Simulation summary

Task: estimate the r²SCAN result for orthorhombic Tm<sub>6</sub>Fe<sub>2</sub>Al (space group Immm, orthorhombic) (remark: 4f moments left out).
Answer: magnetovolume expansion 2.98 % and Σ<sub>M</sub> 0.90 %

Task: estimate the r2SCAN+rVV10 result for Fm-3m ZrC(100) on Pmc21 AlInN2(010) [wurtzite (10-10)] (remark: this method failed a lab check: work of separation).
Answer: interface separation energy 1.52 J/m2